Simulation summary

MgRuNiAl (space group F-43m, no. 216)
functional: SCAN
DOS near E$_{F}$ (about ±0.4 eV): 0.390 states/eV per atom

MgLi2SiSe3S (space group Cm)
functional: TASK
remark: doubtful
electron effective mass m*: 0.65 m0

W2Si (space group Fddd), (010) surface, 8.4 Å film
functional: r2SCAN
γ$_{surf}$: 2.79 J m⁻²

RbAuSeS$_{2}$ (space group C2/c, no. 15), (110) face, 10.9 Å thick film
functional: HSE06
γ$_{surf}$: 0.10 J m⁻²

PdGa$_{4}$Al (space group I4/mcm, no. 140), neutral antisite Pd on the Ga sublattice, 24-atom host supercell
functional: PBEsol
DOS near E$_{F}$ (about ±0.4 eV): 0.318 states/eV per atom

Zn$_{3}$AsPO$_{8}$ (space group P1, no. 1)
functional: r²SCAN+D3(BJ)
formation energy from the elements: -1.84 eV per atom

Hf$_{2}$Ge (space group I4/mcm, no. 140)
functional: SCAN+rVV10
DOS near E$_{F}$ (about ±0.4 eV): 0.407 states/eV per atom

BaLaTe$_{2}$ (space group P6$_{3}$/mmc, no. 194), neutral La vacancy, 32-atom host supercell
functional: r²SCAN-L
DOS near E$_{F}$ (about ±0.4 eV): 0.462 states/eV per atom

La2NiCuO6, (11-20) film, about 11 Å thick, with N for the outermost O
functional: PBEsol
average distance from each atom to its closest neighbor: 1.964 Å
distance between the outermost atomic planes: 10.38 Å
distance from a substituent to the closest unsubstituted atom of the slab: 1.688 Å

UCoGa$_{5}$ (space group P4/mmm, no. 123), neutral Co self-interstitial, 28-atom host supercell
functional: r2SCAN
remark: doubtful
total magnetization of the cell: 10.43 μB

K$_{3}$Cl$_{2}$I (space group P-3m1, no. 164), (11-20) face, 4.6 Å thick film
functional: r2SCAN
VBM depth below vacuum: 5.73 eV

CaRhCoP$_{2}$ (space group I-4m2, no. 119), (100) face, 5.8 Å thick film
functional: optPBE-vdW
net spin moment: 0.00 μB/atom

Al$_{2}$B$_{4}$N$_{5}$As (space group Cm, no. 8), neutral Al vacancy (site 1 of 2), 24-atom simulation cell, with respect to the elemental phases
functional: MACE-MPA-0 (machine-learned potential)
ΔE$_{f}$: 2.47 eV

In$_{5}$Sn (space group R32, no. 155), neutral In vacancy (next to 9 In and 3 Sn), 24-site supercell, μ_Sn at the Sn-rich limit
functional: MACE-MPA-0 (machine-learned potential)
ΔE$_{f}$: 0.34 eV

Y$_{5}$AgCu$_{2}$ (space group I4/mcm, no. 140), neutral Cu self-interstitial, 32-atom host supercell
functional: PBEsol
DOS near E$_{F}$ (about ±0.4 eV): 1.113 states/eV per atom

PtZnIn, (110) film, about 11 Å thick, with Ga for the outermost In
functional: HSE06
remark: doubtful
DOS near E$_{F}$ (about ±0.2 eV): 0.389 states/eV per atom